{"compound": "Fe7Mn3PdNi3", "space_group": "P4mm, No. 99", "method": "DFT-PBEsol", "remark": "doubtful", "frequency of the lowest Γ-point optical mode (negative values denote imaginary frequencies) [cm^-1]": 53.64}
{"compound": "La2CoCuO6", "space_group": "R-3, No. 148", "method": "PET-OMat-S (machine-learned potential)", "frequency of the lowest Γ-point optical mode (negative values denote imaginary frequencies) [cm^-1]": 80.35}